Simulation summary

bare Cu(100), inhibitor layer of aniline (bound by aniline → C6H6N* + ½ H2), 1.01 nm² cell / r2SCAN+rVV10 (remark: this method missed its lab check on layers' densities and losses) / reaction energy per added molecule (from 0 to 1 per nm²): -0.98 eV / reaction energy per added molecule (from 1 to 2 per nm²): -0.84 eV / reaction energy per added molecule (from 2 to 3 per nm²): -0.67 eV / reaction energy per added molecule (from 3 to 3.9 per nm²): -0.68 eV / reaction energy per added molecule (from 3.9 to 4.9 per nm²): 0.43 eV
monoclinic HfO2(001) (aminated, bridging NH2: 3.8 nm⁻², bridging OH: 3.8 nm⁻²), inhibitor layer of butanethiol (bound by BuSH + NH2* → C4H9S* + NH3), 1.06 nm² supercell / rev-vdW-DF2//r2SCAN+rVV10 (remark: r2SCAN+rVV10 missed its lab check on layers' densities and losses; the slab has a lower form) / reaction energy per added molecule (from 0 to 0.9 per nm²): -0.20 eV / reaction energy per added molecule (from 0.9 to 1.9 per nm²): -0.33 eV / reaction energy per added molecule (from 1.9 to 2.8 per nm²): -0.40 eV / reaction energy per added molecule (from 2.8 to 3.8 per nm²): -0.48 eV